Computed values

NbW6Al (space group P4/mmm) | HSE (remark: doubtful: it includes the strain energy of another functional's geometry) | formation energy: 0.07 eV per atom
TaFeNi2 (space group P4/mmm) | RPA@PBEsol (remark: doubtful: it includes the strain energy of another functional's geometry) | formation energy: -0.18 eV per atom
Au₆PNbS₈ (space group No. 115) | r²SCAN | formation energy: -0.13 eV per atom
Mn₂B₂Al MAB phase | PET-OMat-S (machine-learned potential) | formation energy: -0.50 eV per atom
AlNbO₄ (space group No. 18) | r²SCAN (remark: doubtful: it includes the strain energy of another functional's geometry) | formation energy: -3.07 eV per atom
Sb₃InTe₆ (space group No. 160) | BLYP (remark: doubtful: it includes the strain energy of another functional's geometry) | formation energy: -0.08 eV per atom
Ta₂VSnSe₈ (space group No. 156) | rev-vdW-DF2 | formation energy: -0.60 eV per atom
AuAlSnSe₄ (space group No. 82) | PET-MAD-S 1.6 (machine-learned potential) | formation energy: -0.51 eV per atom